DFT results

Q: What does optB86b-vdW give for InGaSe3 (space group C2/m)?
A: The calculated width of the largest electronic gap close to E<sub>F</sub> is 0.618 eV and the calculated energy of the lowest unoccupied state relative to the highest occupied state is 0.618 eV.